First-principles data

r2SCAN gives monoclinic In6N5As (Cm, #8) a cell length a of 6.323 Å, a lattice constant b of 11.02 Å and a lattice parameter c of 6.311 Å.

r2SCAN gives Ba incorporated on the Sr sublattice in β-SrSi2 (1 in 10) a cell length a of 4.471 Å, a lattice parameter c of 13.86 Å, a ⟨d⟩ from the doped site to its 12 NNs of 3.354 Å and a relative variation of the volume per atom of 1.355 %.

r2SCAN gives Sb substituting for Si in NiSi (Pmmn) (1 in 16) a cell length a of 3.167 Å, a lattice constant b of 3.167 Å, a lattice parameter c of 4.685 Å, a ⟨d⟩ from the doped site to its 6 NNs of 2.488 Å and a relative variation of the volume per atom of 3.867 %.

r2SCAN predicts that Pt substituting for Cu in Y2AuCuSi2 (P-6m2) (1 in 4) has a cell length a of 4.196 Å, a lattice parameter c of 7.814 Å, a ⟨d⟩ from the doped site to its 3 NNs of 2.472 Å and a relative variation of the volume per atom of 0.415 %.